We ran HSE06 on r2SCAN geometries on an O atom (bonded to 2 Ga and 1 Zn at 1.84 to 1.96 Å) in InGaZnO₄ quenched into the amorphous state at 270 K ps⁻¹ (defect-free, quenched sample 2) (remark: such values missed their lab check; a learned potential made the glass) and found that its ¹⁷O QCC (C_Q) is 4.95 MHz. When the gas-phase dissociation Zr(vinyl)Cl3⁺ → Zr(vinyl)Cl2 + Cl⁺ is calculated with ωB97M-V//ωB97X-D3(BJ) (remark: not checked against measurements), the dissociation energy at 0 K is 8.46 eV. When gaseous ZnMe(hmds)⁻ (doublet, anion of: (bis(trimethylsilyl)amido)(methyl)zinc) is calculated with ωB97X-D3(BJ) (remark: the ion is at best metastable), the distance from central Zn to ligand C is 2.039 Å, the Zn–N distance is 2.003 Å and the θ(C–Zn–N) is 119 degrees. When H2 adsorbed on O-WF₅*-bearing amorphous Al₂O₃ surface with 7.2 OH per nm², made by O-H* + WF₆ → O-WF₅* + HF (1.11 nm² cell, gas at 10 Pa) is calculated with transition-state theory on r2SCAN+rVV10 (remark: not checked against measurements; one patch of a glass that a learned potential made; the precursor's own reaction is doubtful; the slab has a lower form), the log10 of the equilibrium fractional coverage by the intact molecule at 250 °C, ignoring reactions is -8.0. We ran PBEsol on r2SCAN geometries on glide on (01-10) with slip vector 1/3[2-1-10] in hexagonal MoP (molybdenum monophosphide) (P-6m2, No. 187) (remark: not checked against measurements) and found that its γ_us (normal relaxation only) is 1801 mJ/m². When substitutional Pb on the Si site at the (111) extrinsic stacking fault in cubic Si (elemental silicon) (Fd-3m, No. 227) (charge 0, relative to its site in the bulk) is calculated with PBEsol on rescaled r2SCAN geometries (VASP) (remark: not checked against measurements), the site energy at 1.2 Å from the fault center (cubic stacking) is -0.003 eV, the site energy ΔE in a hexagonal (ABA) stacking environment, 2.0 Å from the central plane of the planar defect is -0.065 eV and the site energy ΔE in a hexagonal (ABA) stacking environment, 4.3 Å from the central plane of the planar defect is -0.068 eV. We ran r2SCAN+rVV10 with HSE06 band edges on oxygen replacing phosphorus in cubic ordered InAs₀.₂₅P₀.₇₅ (P-43m, No. 215) (an ordered alloy, in the growth that favours it most, with chemical potentials relative to the elements of -3.3 eV for O and -0.7 eV for P) (remark: not checked against measurements) and found that its defect formation energy at the valence band maximum (q = +1) is 1.01 eV, its defect formation energy at the valence band maximum (q = 0) is 1.95 eV, its defect formation energy at the valence band maximum (q = -1) is 3.02 eV and its defect formation energy E^f for a mid-gap Fermi level is 1.59 eV. We ran DFT-r2SCAN on Gd-substituted polar orthorhombic ZrO₂ with Gd on 18.8% of cation sites and 4.69% of the O sites vacant to compensate it (stress-free, one quasi-random Zr26Gd6O61 cell) (remark: not checked against measurements; the polar phase is strongly distorted; a more distorted form of the stress-free polar phase is lower) and found that its unit-cell dimension a is 5.273 Å, its lattice constant b is 5.155 Å and its lattice constant c is 5.188 Å. When gaseous Mg(OH)(OtBu) (name: (tert-butoxo)(hydroxo)magnesium) is calculated with ωB97M-V//ωB97X-D3(BJ), the ΔE for cation relaxation from the neutral equilibrium structure is -0.46 eV. We ran PBE0-D3(BJ)//ωB97X-D3(BJ) on the gas-phase dissociative electron attachment e⁻ + W(iPr)Cl5 → WCl5⁻ + iPr (remark: not checked against measurements) and found that its thermochemical reaction threshold ΔE(0 K) is -2.54 eV. When gaseous Mo(CO)3(NMe3) (name: tricarbonyl(trimethylamine)molybdenum) is calculated with ωB97M-V//ωB97X-D3(BJ) (remark: not checked against measurements), the AIE is 6.61 eV. When the reaction cymene* + O* → cyclo[C(C(CH3)2)CHCHC(CH3)CHCH]* + OH* on Ru(0001) (cymene: p-cymene) is calculated with harmonic transition-state theory on RPBE//rev-vdW-DF2, the common logarithm of the rate constant of the forward reaction in s⁻¹ per site, at 200 °C and unit coverages is 1.4, the common logarithm of the rate constant of the forward reaction in s⁻¹ per site, at 300 °C and unit coverages is 3.6, the common logarithm of the rate constant of the forward reaction in s⁻¹ per site, at 400 °C and unit coverages is 5.0 and the base-10 logarithm of the per-site reverse rate constant in s⁻¹ at 300 °C and unit coverages is 5.8.